First-principles data

Q: What does WC give for Cd4SeTe3 (space group #156)?
A: The theoretical lowest direct bandgap is 0.199 eV.

Q: What does LDA give for an ultrathin sheet of BiInSTe2 (remark: doubtful)?
A: The valence band maximum below the vacuum level is 6.20 eV.

Q: What does GGA-PBEsol give for W2LiO4 (space group #227) (9 GPa)?
A: The lattice parameter a is 8.184 Å, the ρ_calc is 10.63 g/cc, the ⟨dNN⟩ is 1.831 Å, the minimum first-shell coordination distance d_min of O is 1.738 Å, the maximum first-shell bond length around oxygen is 1.738 Å and the relative volume change is -4.128 %.

Q: What does GGA-PBEsol give for TiSi (space group Cmmm) (-2% uniaxial strain along [001]) (remark: without LO-TO splitting)?
A: The maximum zone-center phonon frequency (no LO-TO splitting) is 379 cm^-1.

Q: What does GGA-PBE give for Sn4Na9 (space group #63) (sheared by +3% between the [010] and [001] axes)?
A: The density of states N(E) averaged over approximately EF ± 0.4 eV is 0.285 states/eV per atom, the strain energy is 0.549 meV per atom and the shear stress component is 0.209 GPa.

Q: What does GLLB-SC give for SiO2 (silicon(IV) oxide) (space group #33) (uniaxial [001] strain of +3%)?
A: The theoretical VBM–CBM gap is 9.83 eV.
Measurements on unstrained SiO2 (quartz, P3121) find a band gap of 9.0 eV (approximate).

Q: What does GGA-PBEsol give for PbS (lead monosulfide) (space group #225) (constrained to the BaS lattice)?
A: The electron band mass is 0.19 m₀.
In the lab, unstrained PbS (halite, Fm-3m) shows an electron mass of 0.16 m_e.

Task: estimate the vdW-DF-cx result for MgPbBr2I2 (space group #25) (remark: doubtful).
Answer: reciprocal of the direction-averaged inverse hole effective mass 1.445 m₀

Q: What does GGA-PBE give for Ni4CoSi10 (space group #139)?
A: The formation energy from the elements is -0.39 eV/atom.

Q: What does vdW-DF-cx give for K2NiF4-type calcium orthosilicate (under biaxial strain of +2% in the (110) plane, other dimensions fixed)?
A: The electron band mass is 0.65 m₀.

Q: What does LDA give for Al2SeS (space group #187)?
A: The bulk modulus K is 34 GPa.

Task: estimate the LDA result for WHfN2 (space group #187) (under biaxial strain of +2% in the (10-10) plane, other dimensions fixed).
Answer: theoretical VBM–CBM gap 0.00 eV

Task: estimate the MACE-MPA-0 (machine-learned potential) result for LaYO3 (lanthanum yttriate) (space group #164).
Answer: lowest Γ-point phonon frequency excluding acoustic modes (imaginary reported as negative) 67.00 cm^-1

Q: What does GGA-PBE give for ScTaO4 (scandium orthotantalate) (space group #30)?
A: The reciprocal of the direction-averaged inverse hole effective mass is 2.574 m₀.

Task: estimate the PBE+D3(BJ) result for TiZrBr3Cl3 (space group #157).
Answer: magnetization M 0.04 μB per atom

Task: estimate the vdW-DF-cx result for Sn3Ge2Si (space group Cm).
Answer: density of states N(E) averaged over approximately EF ± 0.2 eV 0.072 states/eV per atom

Task: estimate the rev-vdW-DF2 result for ReMoO6 (space group P4/mmm) (+2% uniaxial strain along [100], other dimensions held).
Answer: density of states N(E) averaged over approximately EF ± 0.2 eV 0.159 states/eV per atom

Task: estimate the PBE+U result for Rb2Gd2Ti3O10 (space group I4/mmm).
Answer: lattice parameter a 3.897 Å and c-axis lattice parameter 30.72 Å

Task: estimate the PW91 result for PtIrNbW (space group #25) (remark: doubtful: it includes the strain energy of another functional's geometry).
Answer: formation energy from the elements -0.40 eV/atom

Q: What does GGA-PBEsol give for Cu2ZnGeSe4 (CZGeSe) (space group #82) (under biaxial strain of -2.25% in the (001) plane, other dimensions fixed)?
A: The strain energy is 11.22 meV per atom and the mean in-plane stress σ∥ (positive = tensile) is -3.808 GPa.

Q: What does GGA-PBE give for PdPtFe3 (space group #99) (constrained to the Fe3PtNi lattice)?
A: The magnetization M is 1.64 μB per atom.

Task: estimate the GGA-PBEsol result for NbSnCaLiO6 (space group #216) (remark: doubtful).
Answer: reciprocal of the direction-averaged inverse hole effective mass 1.374 m₀

Task: estimate the MACE-MPA-0 (machine-learned potential) result for Ni4CoFe3Mn2 (space group #99).
Answer: Voigt–Reuss–Hill shear modulus 76.53 GPa, modulus of elasticity (Hill average) 192.1 GPa, second-order elastic constant C11 234.5 GPa, second-order elastic constant C12 14.87 GPa, second-order elastic constant C13 120.6 GPa and second-order elastic constant C33 250.0 GPa

Q: What does GGA-PBE give for MoW3 (space group #166)?
A: The density of states N(E) averaged over approximately EF ± 0.2 eV is 0.488 states/eV per atom and the average band velocity magnitude at EF is 7.823 10⁵ m/s.

Task: estimate the GGA-PBEsol result for a sheet of TiSSe (on the lattice of ZrSSe).
Answer: valence band maximum below the vacuum level 5.79 eV

Task: estimate the r²SCAN result for CdZnSe2 (space group P-4m2) (remark: without LO-TO splitting).
Answer: maximum zone-center phonon frequency (no LO-TO splitting) 196 cm^-1

Task: estimate the GGA-PBEsol result for PbTiBa2O6 (space group #38) ((100) in-plane biaxial strain of +2.4%).
Answer: reciprocal of the direction-averaged inverse hole effective mass 1.296 m₀, strain energy 7.325 meV per atom and mean in-plane stress σ∥ (positive = tensile) 3.429 GPa

Task: estimate the GW (G₀W₀@LDA) result for SrTiO3 (strontium titanium trioxide) (space group #221) (constrained to the SrHfO3 lattice).
Answer: theoretical VBM–CBM gap 2.74 eV
In experiments on unstrained SrTiO3 (Pm-3m), the band gap is 3.2 eV (298 K).

Task: estimate the GGA-PBEsol result for O2-lithium cobalt dioxide ((0001) in-plane biaxial strain of -2.25%).
Answer: strain energy 11.80 meV per atom and mean in-plane stress σ∥ (positive = tensile) -10.33 GPa

Task: estimate the PBEsol+U result for BiGaAu2Gd2 (space group #187).
Answer: magnetization M 2.49 μB per atom

Task: estimate the MACE-MPA-0 (machine-learned potential) result for TaNiO4 (space group #65).
Answer: lowest Γ-point phonon frequency excluding acoustic modes (imaginary reported as negative) 86.96 cm^-1

Task: estimate the GGA-PBE result for MoSiO4 (space group Cmmm).
Answer: magnetization M 0.00 μB per atom